Simulation summary

Crystal  Symmetry  Case  Functional  Remark  Result
ZrSiO4  I41/amd  P on Si's site, charge -1, atom: P with 3 O at 1.56 to 1.59 Å and 1 Si at 2.32 Å, part of the defect  HSE06 ΔSCF on r2SCAN geometries  such values missed their lab check, which had only other elements  P 2p binding energy minus that of phosphorus substituting for silicon in charge state +1 -2.67 eV
aqueous-phase hydrolysis of the Si-O linkage by water in the Si(GeH3)3-OH cluster representing SiGe  -  3 further explicit waters, in pure water, associative path  r2SCAN-D4/SMD//B3LYP-D4  this method missed its lab check; the change with temperature is unreliable  log10(k_Eyring/s⁻¹) per bond at 80 °C in pure water 0.8; log10(k_Eyring/s⁻¹) per bond at 160 °C in pure water 1.4